Simulation summary

Formula, Space group, Case, Theory, Remark, Energy of substitution [eV]
orthorhombic Bi3 Ir1 O7, Cmcm, "sulfur at the oxygen position (SO) (site 2 of 4), 1 in 28", BEEF-vdW, -, 1.9
chalcopyrite AgAlTe2, -, "Be substituting for Ag, 1 in 10", r²SCAN, doubtful: it includes the strain energy of another functional's geometry, 1.5
tetragonal Mg1 Mn1 P1, P4/nmm, "tin at the magnesium position (SnMg), 1 in 8", r²SCAN, -, 2.2
Zr2Pt3NiSi4, P-4m2, "Pd substituting for Ni, 1 in 4", GGA-PBEsol, -, 0.1
K3BAs2, C2/c, "S substituting for As, 1 in 8", r²SCAN+D3(BJ)-ATM, doubtful: it includes the strain energy of another functional's geometry, -0.5
orthorhombic In4 N2 P1 Sb1, Amm2, "tellurium at the antimony position (TeSb), 1 in 4", HSE, -, -0.8
tetragonal Al5 Nb1 Ti1 W1, P4/mmm, "germanium at the aluminum position (GeAl) (next to 6 Al, 2 Nb, 2 Ti and 2 W), 1 in 20", r²SCAN, -, 0.7
hexagonal Au1 Cu1 Si2 Y2, P-6m2, "zinc at the copper position (ZnCu), 1 in 4", SOGGA, -, 0.1